First-principles data

1. InGaZnO₄ with an amorphous structure, In atom (bonded to 5 O; to 6 O without the defect; 2.53 Å from the defect) at an O vacancy (charge +2; the missing O was bonded to 2 In, 1 Ga and 1 Zn; nearest metals Zn at 2.5 Å, In at 2.5 Å, Ga at 2.7 Å, In at 2.8 Å and Zn at 3.1 Å): r²SCAN (remark: not checked against measurements; a learned potential made the glass; without the cell's charged background, about 0.2 eV higher per unit of positive charge; with the core hole its sign may differ) In 1s binding energy shift in the initial-state approximation, relative to the In mean in the pristine film 0.31 eV, In 1s binding energy shift without final-state effects, relative to the same atom in the absence of the defect 0.46 eV